First-principles data

crystal & space group & case & method & result \\
\hline
Sc3S4 & C2/m & - & r2SCAN & mean Sc on-site force constant 124 N/m; mean S on-site force constant 130 N/m \\
AsP3 & Pm & at 600 K & r2SCAN+rVV10 & lattice thermal conductivity κL 4.8 W/(m K); isotopically pure κph 4.8 W/(m K); κph with boundary scattering for 100 nm grains 4.2 W/(m K); lattice thermal diffusivity 2.1 mm²/s; constant-volume heat capacity 2.25 MJ/(m³ K); Cv-weighted anharmonic phonon linewidth as % of frequency 2.8 \\